Simulation summary

formula & space group & functional & rigidity modulus [GPa] & Young modulus [GPa] \\
\hline
CsScZr2SbTe & P4mm & DFT-r2SCAN & 30 & 75 \\
Ca2Sc2O5 & P-3m1 & r2SCAN+rVV10 & 52 & 137 \\
TaCoZn2 & F-43m & DFT-r2SCAN & 52 & 141 \\
HfIn & Cmcm & DFT-PBEsol & 38 & 103 \\